Computed values

According to B1WC, tetragonal Ga4CO4 (space group I-4) (+0.5% uniaxial strain along [110]) has a calculated band gap of 3.38 eV.